With PBEsol ΔSCF on r²SCAN+rVV10 geometries, we obtain for a Zr atom (in C9H24N3Zr; bonded to 3 N, and to 3 O of the surface) of the adsorbed product of the step O-H* + Zr(NEtMe)4 → O-Zr(NEtMe)3* + HNEtMe on hydroxylated monoclinic ZrO$_{2}$(001) surface (7.5 bridging OH/nm²) (adsorbate coverage of 0.93 per nm²) (remark: its lab check passed, but had no case like this; the product may have lower forms; less sure for a transition metal in a compound) a Zr 3d5/2 relative binding energy (substrate line set to zero) of -0.91 eV.
With r²SCAN ΔSCF on r²SCAN+rVV10 geometries, we obtain for a Zr atom (in a molecule with no bond to the surface; bonded to 4 N) of intact adsorbed Zr(NEtMe)4 on α-cristobalite SiO$_{2}$(101) surface with 2.4 OSi(CH3)3 and 2.4 OH groups per nm² (adsorbate coverage of 0.61 per nm²) (remark: not checked against measurements; one of several forms of this termination; less sure for a transition metal in a compound) a core-level Zr 3d5/2 binding-energy shift (relative to Zr bonded to 4 N in gaseous Zr(NEtMe)4) of -0.60 eV, an initial-state part of the Zr 3d5/2 shift (relative to Zr bonded to 4 N in gaseous Zr(NEtMe)4) of -0.04 eV and a final-state (screening) part of the Zr 3d5/2 shift (relative to Zr bonded to 4 N in gaseous Zr(NEtMe)4) of -0.56 eV.
With PBEsol ΔSCF on r²SCAN+rVV10 geometries, we obtain for a Zr atom (in Cl2Zr; bonded to 2 Cl, and to 3 O of the surface) of the adsorbed product of the step O-H* + O-ZrCl3* → (O)2ZrCl2* + HCl (earlier: ZrCl4 binds at O-H and loses Cl as HCl) on non-crystalline InGaZnO$_{4}$ carrying 6.9 OH per nm² of surface (adsorbate coverage of 0.86 per nm²) (remark: not checked against measurements; one small patch, and a learned potential made the glass; the surface is metastable, as it has a lower form; the product may have lower forms; less sure for a transition metal in a compound) a Zr 3d5/2 XPS peak shift in binding energy, referenced to Zr with 4 bonded Cl neighbours in ZrCl$_{4}$ vapour of -3.42 eV.